First-principles data

## Cu₂MnSiS₄ in No. 121, neutral Si vacancy defect, 32-atom cell, from the pure elements
r2SCAN+rVV10 results
formation energy: 3.90 eV